Formula & Space group & System & Functional & Remark & Result \\
\hline
rock-salt LuBi & Fm-3m & (001) surface, 12.3 Å film & DFT (PBEsol) & - & work function 4.13 eV \\
Cd$_3$S$_2$Se & C2/m & - & r2SCAN meta-GGA & - & calculated band gap 0.35 eV \\
ordered GaSe$_{0.875}$S$_{0.125}$ & Cm & Al-on-Ga substitution (Al$_{Ga}$) (site 2 of 8), 1/16 substitution & PBE+D3(BJ) & - & calculated widest gap near the Fermi level 0.945 eV; calculated gap between filled and empty levels 0.945 eV \\
PbSnO$_2$ & P4/nmm & sheet, 4L & revPBE+D3(BJ) & - & calculated smallest direct gap 1.984 eV \\
β-Mg$_2$SiO$_4$ & - & Cu-on-Mg substitution (Cu$_{Mg}$) (site 1 of 3), 1/8 substitution & DFT (PBEsol) & - & net spin moment of the cell 1 μB; largest spin moment on one atom 0.603 μB \\
NaBi & - & (110) film, ~12 Å slab cut parallel to the {100} planes of the cubic parent structure & DFT-LDA & doubtful & density of states within about 0.2 eV of the Fermi level 0.637 states/eV per atom \\
tistarite (Ti$_2$O$_3$) & - & - & SCAN & doubtful & density of states within about 0.4 eV of the Fermi level 0.408 states/eV per atom \\
Li$_9$Al$_4$ & P$\bar{1}$ & Hg-on-Al substitution (Hg$_{Al}$) (site 1 of 2), 1/8 substitution & DFT (PBE) & - & density of states within about 0.4 eV of the Fermi level 0.288 states/eV per atom \\